Simulation summary

| crystal | space group | case | method | remark | density of states within about 0.2 eV of the Fermi energy [states/eV per atom] | spin polarization ratio near the Fermi energy [%] | highest spin moment of any atom [μB] |
|---|---|---|---|---|---|---|---|
| Mn3Pt2Fe3 | R-3m | at 3 GPa | PBEsol | not the ground state | 1.077 | 7.39 | 3.035 |
| TaIrCo4 | No. 216 | +1.5% biaxial strain in the (001) plane, other dimensions held | LDA | - | 1.785 | -50.70 | 1.004 |